Calculations on AgPb (Pm-3m, #221) with SevenNet-l3i5 (machine-learned potential) yield an energy of mixing from Pb and Ag in the Im-3m structure of 67.46 meV/atom.